First-principles data

compound; space group; case; method; remark; ionization potential (IP) [eV]; measured
In2ScN3(1 0 0) surface; Cmc21; 5.3 Å film; PBE; -; 5.09; -
SnTiS4(1 1 0) surface; Imma; 7.6 Å film; PBE; -; 6.20; -
Zr4CP4(1 0 0) surface; I4/mmm; 4.6 Å film; HSE06+D3(BJ); -; 4.57; -
stolzite (lead tungstate); -; (0 0 1) surface, 11.9 Å film; PBEsol; -; 7.08; -
Zn4Se2TeS; I-42m; (100) surface, 14.2 Å film; PBEsol; -; 4.77; -
GeSi2(1 0 0) surface; Imm2; 7.8 Å film, hydrogen-capped; PBEsol; -; 4.61; -
Al2GaPAs2(11-20) surface; P3m1; 7.9 Å film; HSE06@PBE; -; 5.75; -
In2Ga2Se3Te; Pm; sheet, 1 layer; PBEsol+D3(BJ); doubtful; 5.23; -
galena (lead sulfide); -; (1 1 0) surface, 4.2 Å film; PBE; -; 4.83; PbS (Fm-3m): ionisation energy = 5 eV (photoemission threshold)
SiO2; Cc; (010) surface, 4.3 Å film; WC; -; 8.31; SiO2 (amorphous): ionisation energy = 9.4 eV
Ta2AsP(0 1 0) surface; Imm2; 3.4 Å film; LDA; -; 5.08; -
ZrHf2S6; C2/m; two-dimensional structure, 1 layer; PBE+rVV10L; -; 6.37; -